We ran HSE06 on neutral v_{Pt} in PtPdCu6 in #123 (relative to the pure elements, supercell of 32 atoms) (remark: doubtful: it includes the strain energy of another functional's geometry) and found that its formation energy is 1.82 eV. We ran HSE06 on neutral v_{Sr} in Sr2CaAg2Al7 in #12 (relative to the pure elements, supercell of 36 atoms) (remark: doubtful: it includes the strain energy of another functional's geometry) and found that its formation energy is 2.08 eV. We ran PET-OMat-S (machine-learned potential) on neutral La_{Zn} in La3ZnO in #74 (relative to the pure elements, supercell of 30 atoms) and found that its formation energy is 1.00 eV. When neutral Au_{Ga} (site 2 of 3) in La2IrAu3Ga4 in #115 (relative to the pure elements, supercell of 30 atoms) is calculated with r2SCAN, the formation energy is 0.58 eV. When neutral Be_{Zn} (site 3 of 6) in BePbZn6S8 in #8 (relative to the pure elements, supercell of 32 atoms) is calculated with HSE06, the formation energy is -0.13 eV. When neutral v_{Br} in CaInClBr2 in #63 (relative to the pure elements, supercell of 30 atoms) is calculated with LDA (remark: doubtful: it includes the strain energy of another functional's geometry), the formation energy is 4.18 eV. When neutral N_{i} in ZrNb2MoN4 in #156 (relative to the pure elements, supercell of 32 atoms) is calculated with r2SCAN+SOC (remark: doubtful: it includes the strain energy of another functional's geometry), the formation energy is 3.39 eV. We ran r2SCAN+SOC on a neutral H interstitial in Nb3C2 in R-3c (40-atom cell, C-rich) (remark: doubtful: it includes the strain energy of another functional's geometry) and found that its formation energy is -0.22 eV.